{"formula": "monoclinic ordered AlAs0.25P0.75", "sg": "Pm", "xc": "LDA", "V/N [Å³/atom]": 21}